PET-OMat-S (machine-learned potential) predicts that Cs2ZnSnTe4 (I-42m) has a bulk modulus of 14 GPa. r²SCAN+D3(BJ) gives Sc2B (P-3m1) a volume of 20.9 Å³ per atom. SevenNet-l3i5 (machine-learned potential) predicts that ZrPtCu2 (P4/mmm) has a stiffness matrix element C44 of 40.97 GPa, a Voigt-Reuss-Hill Poisson ratio ν_VRH of 0.365, a speed of sound (longitudinal, polycrystalline) of 3.945 km s⁻¹, a shear sound speed (polycrystalline) of 1.819 km s⁻¹ and a Debye temperature ΘD from the average sound velocity of 244.8 K. r²SCAN predicts that B2AsSb (R3m) (-3% strain applied along the [1-100] axis) (remark: without LO-TO splitting) has a top zone-centre optical mode of 688 cm-1. r²SCAN predicts that L10 NiFe (P4/mmm) has a frequency of the lowest Γ-point optical mode (negative values denote imaginary frequencies) of 212.8 cm-1. r²SCAN gives LaTaO4 (Cmc21) (+2% uniaxial strain along [010], other dimensions held) a strain energy of 2.497 meV per atom and a stress along the uniaxial loading direction (positive for tension) of 2.830 GPa. GGA-PBEsol predicts that LiCuGa2Se4 (I-42m) (-0.5% strain applied along the [100] axis) has a frequency of the lowest Γ-point optical mode (negative values denote imaginary frequencies) of 66.02 cm-1. As measured, Nb2O5 (phase not stated) has a band gap of 3.4 eV (n-type). GW (G0W0@r²SCAN) predicts that R-Nb2O5 (C2/m) (+2% uniaxial strain along [010], other dimensions held) has a theoretical Eg of 3.69 eV. AM05 predicts that ZrRu2Si (Fm-3m) (at 6 GPa) has a volume of 14.1 Å³ per atom. HSE gives HfIn (P2_1/m) (at the lattice parameters of NbIn) a density of states N(E) averaged over approximately EF ± 0.2 eV of 0.630 states/eV per atom and a mean Fermi velocity ⟨vF⟩ of 3.792 10⁵ m/s. PET-OMat-S (machine-learned potential) gives AgNi2AlO4 (I-42m) a frequency of the lowest Γ-point optical mode (negative values denote imaginary frequencies) of 69.89 cm-1. MS-PBEl predicts that Al4PAs3 (R3m) (biaxially strained by +2% in the (0001) plane) has a strain energy of 9.384 meV per atom and a mean in-plane stress σ∥ (positive = tensile) of 3.238 GPa.